Computed values

formula; case; theory; remark; vacuum-aligned lowest unoccupied level of the product slab, free of gaseous products [eV]
Si(100)-(2×1), with one Cl on each dimer atom; etch step (*Si)2(*SiCl)SiCl + H2O(g) → (*Si)2(*SiCl)Si(OH) + HCl(g) (H2O replacing Cl), 1.18 nm² cell; r2SCAN+rVV10; its k-points omit Γ, so the gap may be too wide; -4.52